DFT results

At the HSEsol level, a (001)-oriented surface of Zr2MoGe6 (C222) (20.6 Å thick) (remark: doubtful) shows a density of states within about 0.2 eV of the Fermi level of 0.322 states/eV per atom.